{"compound": "Ag8Fe", "space_group": "#139", "method": "SevenNet-l3i5 (machine-learned potential)", "remark": "not the ground state", "bulk modulus [GPa]": 104}
{"compound": "Sc2Zr6AsP3", "space_group": "#38", "method": "PET-OMAD-S (machine-learned potential)", "bulk modulus [GPa]": 123}
{"compound": "ScNiO3", "space_group": "#62", "method": "PET-OMat-S (machine-learned potential)", "bulk modulus [GPa]": 166}
{"compound": "Ca2ZnO3", "space_group": "#71", "method": "r²SCAN", "bulk modulus [GPa]": 132}